Q: What does r2SCAN+rVV10 give for CaMgSe2 [R-3m, no. 166]?
A: The shear modulus of elasticity is 39 GPa and the Young's modulus is 96 GPa.

Q: What does r²SCAN give for Co13Pt3 [Imm2, no. 44]?
A: The shear modulus of elasticity is 83 GPa and the Young's modulus is 222 GPa.

Task: estimate the r2SCAN+U result for FeZrF6 [P-1, no. 2].
Answer: shear modulus of elasticity 14 GPa and Young's modulus 27 GPa

Task: estimate the r²SCAN result for wurtzite BeO [P63mc].
Answer: shear modulus of elasticity 167 GPa and Young's modulus 402 GPa
As measured, it has a shear modulus of 162 GPa (bromellite, isotropic average) and a Young's modulus of 310 GPa (ceramic).

Task: estimate the r2SCAN+U result for CoFeScO4 [R3m, no. 160].
Answer: shear modulus of elasticity 60 GPa and Young's modulus 162 GPa

Q: What does r²SCAN give for Ti8MnB18 [R-3m]?
A: The shear modulus of elasticity is 250 GPa and the Young's modulus is 562 GPa.

Task: estimate the r²SCAN result for Fe6NiRh4Ga [Pmmm, no. 47].
Answer: shear modulus of elasticity 90 GPa and Young's modulus 234 GPa

Task: estimate the r2SCAN+rVV10 result for Rb3SbTe4 [R3c].
Answer: shear modulus of elasticity 4 GPa and Young's modulus 11 GPa

Q: What does r2SCAN+U give for epsilon-TiO (no spin)?
A: The shear modulus of elasticity is 139 GPa and the Young's modulus is 346 GPa.

Task: estimate the r²SCAN result for Mn2Ir [Cmcm, no. 63].
Answer: shear modulus of elasticity 102 GPa and Young's modulus 251 GPa

Q: What does r²SCAN give for YPt6In2 [R3m, no. 160]?
A: The shear modulus of elasticity is 42.5 GPa and the Young's modulus is 116 GPa.

Task: estimate the r²SCAN result for Ti2TcO6 [P-31m].
Answer: shear modulus of elasticity 131 GPa and Young's modulus 333 GPa

Q: What does r²SCAN give for HfZrCo4Si2 [P3m1, no. 156]?
A: The shear modulus of elasticity is 125 GPa and the Young's modulus is 314 GPa.

Q: What does r²SCAN give for Tc2ZnSi3 [C2/c, no. 15]?
A: The shear modulus of elasticity is 133 GPa and the Young's modulus is 331 GPa.

Q: What does r²SCAN give for LaPd3 [P63/mmc]?
A: The shear modulus of elasticity is 33 GPa and the Young's modulus is 89 GPa.

Task: estimate the r²SCAN result for Dy2Mn3Si [R-3m, no. 166].
Answer: shear modulus of elasticity 50 GPa and Young's modulus 121 GPa

Q: What does r²SCAN give for Li4MoO5 [P-1, no. 2]?
A: The shear modulus of elasticity is 57 GPa and the Young's modulus is 141 GPa.

Q: What does r²SCAN give for Mn3Ir9B4 [R3m]?
A: The shear modulus of elasticity is 135 GPa and the Young's modulus is 346 GPa.

Task: estimate the r²SCAN result for V2N [P-3m1, no. 164].
Answer: shear modulus of elasticity 146 GPa and Young's modulus 368 GPa

Q: What does r²SCAN give for NiMnO3 [C2/m, no. 12]?
A: The shear modulus of elasticity is 74 GPa and the Young's modulus is 196 GPa.

Q: What does r²SCAN give for LaFe5P3 [Pnma]?
A: The shear modulus of elasticity is 68 GPa and the Young's modulus is 170 GPa.

Task: estimate the r²SCAN result for MoRu3 [P63/mmc, no. 194].
Answer: shear modulus of elasticity 172 GPa and Young's modulus 439 GPa

Task: estimate the r²SCAN result for MgPd6Ga8 [R-3, no. 148].
Answer: shear modulus of elasticity 44 GPa and Young's modulus 119 GPa

Q: What does r2SCAN+rVV10 give for AgSbSe [P-3m1, no. 164]?
A: The shear modulus of elasticity is 18 GPa and the Young's modulus is 48 GPa.

Task: estimate the r²SCAN result for Zr2MoAl [Fm-3m, no. 225].
Answer: shear modulus of elasticity 43.7 GPa and Young's modulus 119 GPa

Task: estimate the r²SCAN result for HfTi10MnB24 [Cmmm, no. 65].
Answer: shear modulus of elasticity 253 GPa and Young's modulus 568 GPa

Q: What does r²SCAN give for Cu5Ti5Ta4NbO25 [P21, no. 4]?
A: The shear modulus of elasticity is 37 GPa and the Young's modulus is 95 GPa.

Q: What does r²SCAN give for Co2B [P6222]?
A: The shear modulus of elasticity is 102 GPa and the Young's modulus is 273 GPa.

Task: estimate the r²SCAN result for PtO(OH)2 [P212121, no. 19].
Answer: shear modulus of elasticity 49 GPa and Young's modulus 123 GPa

Q: What does r²SCAN give for Zr3Ge2 [P4/mbm, no. 127]?
A: The shear modulus of elasticity is 85 GPa and the Young's modulus is 210 GPa.

Q: What does r2SCAN+rVV10 give for Li2IrPtCdAl3 [Pmm2, no. 25]?
A: The shear modulus of elasticity is 47.2 GPa and the Young's modulus is 126 GPa.

Task: estimate the r2SCAN+rVV10 result for InGeTe3 [P-31m, no. 162].
Answer: shear modulus of elasticity 15 GPa and Young's modulus 39 GPa